zinc blende indium monoantimonide by vdW-DF3-opt1 -> theoretical HOMO-LUMO gap 0.000 eV
Ge₃P₄ (space group P4̄3m), In_Ge, 1 out of 24 by vdW-DF-C09 -> theoretical HOMO-LUMO gap 0.000 eV
wolframite-type magnesium molybdate, Ru_Mg, 1 out of 4 by DSH -> theoretical HOMO-LUMO gap 2.695 eV
PbSnS2 (space group R-3m) by HSE06 hybrid DFT -> theoretical HOMO-LUMO gap 0.153 eV
GaAlPSb (space group P3m1), V_P⁰ (site 2 of 3), 48-site supercell by DFT-LDA -> theoretical HOMO-LUMO gap 0.000 eV
TaTe₃ (space group P2₁/m), V_Ta⁰ (site 1 of 2), 32-site supercell by vdW-DF-cx -> theoretical HOMO-LUMO gap 0.000 eV
Hf₃S₂SeTe₃, V_S⁰ in a sheet, 36-site supercell by DFT (PBEsol) -> theoretical HOMO-LUMO gap 0.000 eV
LaCoC2 (space group P41), Al substituting for Co, 25% Al by DFT (PBEsol) -> theoretical HOMO-LUMO gap 0.000 eV
theta-Al2O3 (space group C2/m), Ge substituting for Al (4-fold site), 1 in 24 by LC-ωPBE -> theoretical HOMO-LUMO gap 7.082 eV, cell spin magnetic moment 1 μ_B, maximum local spin moment 0.319 μ_B
n = 3 Ruddlesden–Popper Sr₄Ti₃O₁₀, Ga_Ti (site 2 of 2), dopant: Ga, 16.7% by PBEsol0 -> theoretical HOMO-LUMO gap 0.000 eV
Ag₆GeSO₈ (space group I4₁/amd), Mg_Ag (4-fold site), 1 out of 12 by HSE06 hybrid DFT -> theoretical HOMO-LUMO gap 0.000 eV
Hg₂Mo₂O₇ (space group P2/c), vanadium substitutional on Mo, 1 out of 8 by DFT (PBEsol) -> theoretical HOMO-LUMO gap 0.000 eV
SnGe₅ (space group P6₃mc) by HISS -> theoretical HOMO-LUMO gap 0.023 eV
PdSO4 (space group C2/c), H substituting for O (site 2 of 2), 1 in 32 by DD-RSH-CAM -> theoretical HOMO-LUMO gap 4.291 eV, cell spin magnetic moment 1 μ_B, maximum local spin moment 0.796 μ_B
Ag₂ZnSiTe₄ (space group I4̄), I_Te, 1 out of 20 by HSE06 hybrid DFT -> theoretical HOMO-LUMO gap 0.764 eV, cell spin magnetic moment 1 μ_B, maximum local spin moment 0.202 μ_B
TiPt₃SSe₇ (space group Cm) by r2SCAN+rVV10 -> theoretical HOMO-LUMO gap 0.080 eV